DFT results

the reaction SiH4* → SiH3* + H* on Mo(110) precovered with 8.9 Cl per nm² (1.12 nm² cell) was studied in rev-vdW-DF2 (remark: this method missed its lab check on clean surfaces' barriers; the layer rearranges into a higher form than its reference, and a lower one may exist; the barrier may be far too high, as the top wasn't joined to the reactant; getting through the layer probably has a higher barrier; no saddle, as the path falls straight to the products), where its peak energy of the proposed pathway relative to the adsorbed products at infinite separation equals 0.26 eV and its peak energy of the proposed reaction pathway with respect to the gaseous reactant equals 0.21 eV.